DFT results

We ran r2SCAN meta-GGA on C (No. 227) (strained +1.12% in shear between [001] and [110]) and found that its average nearest-neighbor distance is 1.534 Å, its minimum distance from C to its nearest neighbors is 1.534 Å and its longest C–neighbour distance in the first coordination sphere is 1.549 Å. When SbSBr (No. 12) (8 GPa) is calculated with DFT-LDA (remark: without LO-TO splitting), the top zone-centre optical mode is 338 cm-1.